DFT results

A (001) film of WPd4 (about 8 Å thick, with Pt for the outermost Pd) was studied in rev-vdW-DF2, where its density of states within about 0.2 eV of the Fermi level equals 0.842 states/eV per atom.
Within SCAN+rVV10, the (111) surface of Rh3Sn in Pm-3m (4.5 Å film) is found to have a density of states within about 0.2 eV of the Fermi level of 1.005 states/eV per atom.
A (001) film of Y5InTe4 (about 9 Å thick (on the ordered crystal's own axes)) was studied in BEEF-vdW, where its density of states within about 0.2 eV of the Fermi level equals 0.439 states/eV per atom.
Within WC, the (110) surface of Co-Pt-Zn compound Co4Pt5Zn in #123 (3.8 Å thick layer) is found to have a density of states within about 0.2 eV of the Fermi level of 1.326 states/eV per atom, a spin polarisation near the Fermi level of -74.19 % and a largest spin moment on one atom of 2.108 μB.